DFT results

compound	symmetry	functional	result
CaSn2S5	Pmmn, No. 59	r2SCAN+rVV10	mean Bader charge on calcium atoms 1.54 e; mean Bader charge on tin atoms 1.59 e; mean Bader charge on sulfur atoms -0.94 e
Fe3RhO	Pm-3m, No. 221	r2SCAN	formation energy per atom -0.30 eV atom⁻¹
Rb2Co(H2P2O7)2·2H2O	P-1, No. 2	HSE06	calculated E_gap 5.15 eV
Ba5Sb4	Cmce	r2SCAN+rVV10 shifted to the HSE06 gap	calculated offset of the absorption onset above the band gap 0.47 eV; direct absorption edge (α = 10 μm⁻¹) 1.70 eV; direct-transition absorption coefficient α(589 nm) 19 per μm; limiting efficiency of a 0.5-micrometre-thick solar cell based on the direct absorption spectrum 16.5 %